Calculated properties

1. Sr2TiCoO6 (P4/mmm), [001] axis strained uniaxially by +3%: CHGNet 0.3.0 (machine-learned potential) volume per atom 12.0 Å³/atom